Computed values

1. orthorhombic TiWAl4 (010) (space group Amm2), 3.8 Å thin film: SevenNet-l3i5 (machine-learned potential) surface formation energy 1.81 J m-2
2. monoclinic GaAl4 (001) (space group C2/m), 6.1 Å thin film: MACE-MPA-0 (machine-learned potential) surface formation energy 0.98 J m-2
3. orthorhombic MnCoNi2 (110) (space group Pmmm), 8.1 Å thin film: DFT (PBEsol) (remark: not the ground state; doubtful) surface formation energy 1.95 J m-2
4. tetragonal La2NiS4 (100) (space group I4/mmm), 4.7 Å thin film: PW91 (remark: doubtful: it includes the strain energy of another functional's geometry) surface formation energy 0.44 J m-2
5. trigonal Nb4CNS2 (11-20) (space group P-3m1), 6.6 Å thin film: DFT (PBE) surface formation energy 1.48 J m-2
6. tetragonal CuCoAl2 (110) (space group P4/mmm), 4.0 Å thin film: MACE-MPA-0 (machine-learned potential) surface formation energy 1.55 J m-2
7. α-cristobalite GeO2 (001), 7.3 Å thin film: DFT (PBE) surface formation energy 1.36 J m-2
8. hexagonal MoP (11-20), 9.6 Å thin film: DFT (PBE) (remark: doubtful: it includes the strain energy of another functional's geometry) surface formation energy 2.41 J m-2
9. TiCrAlC (space group P-3m1), (10-10) surface, 5.1 Å film: r2SCAN meta-GGA (remark: doubtful: it includes the strain energy of another functional's geometry) surface formation energy 2.74 J m-2
10. rhombohedral Mg2SSe (11-20) (space group R3m), 6.2 Å thin film: MACE-MPA-0 (machine-learned potential) surface formation energy 0.51 J m-2
11. NbGeCSi (space group P3m1), (11-20) surface, 7.3 Å film: PW91 (remark: doubtful: it includes the strain energy of another functional's geometry) surface formation energy 0.96 J m-2
12. tetragonal In3P2Sb (100) (space group I-4m2), 10.8 Å thin film: DFT-LDA (remark: doubtful: it includes the strain energy of another functional's geometry) surface formation energy 0.65 J m-2
13. rock-salt InN (space group Fm-3m), (001) surface, 9.3 Å film: DFT (PBE) (remark: doubtful: it includes the strain energy of another functional's geometry) surface formation energy 0.69 J m-2
14. tetragonal Hf2Ge (101) (space group I4/mcm), 4.1 Å thin film: DFT (PBEsol) surface formation energy 2.14 J m-2
15. orthorhombic HfTiO4 (110) (space group Pmc21), 10.7 Å thin film: PET-OMAD-S (machine-learned potential) surface formation energy 0.52 J m-2
16. Rb2PdC2 (space group P-3m1), (11-20) surface, 8.2 Å film: PET-OMat-S (machine-learned potential) surface formation energy 0.29 J m-2
17. 3R-CuRhO2 (10-10), 4.4 Å thin film: DFT (PBEsol) surface formation energy 1.10 J m-2
18. rhombohedral MgZnO2 (11-20) (space group R-3m), 4.6 Å thin film: DFT-LDA (remark: doubtful: it includes the strain energy of another functional's geometry) surface formation energy 2.46 J m-2
19. rock-salt GeTe (100) (space group Fm-3m), 18.0 Å thin film: MACE-MPA-0 (machine-learned potential) (remark: doubtful: the cells may differ in a second way, such as a distortion that only some of them made, so their differences needn't come from the stated change) surface formation energy 0.07 J m-2
20. rhombohedral RuIr (11-20) (space group R-3m), 8.0 Å thin film: rev-vdW-DF2 (remark: doubtful: it includes the strain energy of another functional's geometry) surface formation energy 3.45 J m-2
21. cubic Al (110) (space group Fm-3m), 4.3 Å thin film: EAM (force field) surface formation energy 1.06 J m-2; vs measured: Al (fcc, Fm-3m): mean surface energy 1.169 J/m² (polycrystal, ultrasonic measurement)
22. orthorhombic InGa2As3 (010) (space group Imm2), 12.5 Å thin film: r2SCAN meta-GGA (remark: doubtful: it includes the strain energy of another functional's geometry) surface formation energy 0.67 J m-2
23. α-NiS (space group P63/mmc), (11-20) surface, 3.4 Å film: DFT-LDA surface formation energy 0.47 J m-2
24. orthorhombic HfGeTe4 (110) (space group Cmc21), 3.8 Å thin film: DFT (PBE) (remark: doubtful: it includes the strain energy of another functional's geometry) surface formation energy 0.31 J m-2
25. Lu2Pd2In (space group P4/mbm), (100) surface, 7.5 Å film: DFT (PBE) surface formation energy 1.29 J m-2
26. cubic Mo (001) (space group Im-3m), 4.7 Å thin film: DFT (PBE) (remark: doubtful: it includes the strain energy of another functional's geometry) surface formation energy 3.45 J m-2; vs measured: Mo (Im-3m): mean surface energy 1.96 J/m² (at melting point)
27. orthorhombic RuZnB4 (110) (space group Pmm2), 9.8 Å thin film: optB86b-vdW (remark: doubtful: it includes the strain energy of another functional's geometry) surface formation energy 1.34 J m-2
28. monoclinic Li2HfO3 (010) (space group C2/c), 8.9 Å thin film: DFT (PBEsol) surface formation energy 2.60 J m-2
29. TiHfCN (space group R3m), (11-20) surface, 9.4 Å film: r2SCAN meta-GGA surface formation energy 3.35 J m-2
30. GaAl4Sb5 (space group Imm2), (100) surface, 8.7 Å film: r2SCAN meta-GGA surface formation energy 0.64 J m-2
31. rhombohedral TaNbC2 (11-20) (space group R-3m), 4.7 Å thin film: SevenNet-l3i5 (machine-learned potential) surface formation energy 2.85 J m-2
32. orthorhombic Ti2N2O (010) (space group Cmc21), 9.0 Å thin film: MACE-MPA-0+D3(BJ) (machine-learned potential) surface formation energy 1.48 J m-2